- Ba5GaI5 (C2/m): r²SCAN+rVV10 energy of formation -1.54 eV per atom
- triclinic C26H24N2NiO2S4 (P-1, no. 2): r²SCAN+rVV10 energy of formation -0.05 eV per atom